transition-state theory on rev-vdW-DF2//r2SCAN+rVV10 run on bare Ru(0001) surface, reaction Hf(NMe2)4 → C8H23HfN4* + H* (by C-H scission; Hf(NMe2)4 = tetrakis(dimethylamido)hafnium) at a full inhibitor layer of chlorotrimethylsilane (bound by SiMe3Cl → SiC3H8Cl* + ½ H2; 1.9 per nm²), cell footprint 1.57 nm², gas pressure set to 10 Pa (remark: not checked against measurements; an unconfirmed saddle; assumes that the H is carried off; other bonds change too; the inhibitors move aside, over an unknown barrier; with estimated vibrations) finished: log10 of the net rate per site in s⁻¹ at 150 °C, ignoring competing reactions = 4.1, log10 of the net rate per site in s⁻¹ at 250 °C, ignoring competing reactions = 4.1, log10 of the net rate per site in s⁻¹ at 350 °C, ignoring competing reactions = 4.0